BaGeC (Cmcm)
functional: DFT-r2SCAN
mass density: 4.96 g/cm3
ΔE vs. competing phases: -16 meV atom⁻¹
cohesive energy Ec: 5.01 eV per atom
DOS at the Fermi level: 0.26 per eV per atom